DFT results

- Ni₂NbO₅ (space group Pbcn, orthorhombic): r2SCAN+U atomic volume 10.6 Å³ per atom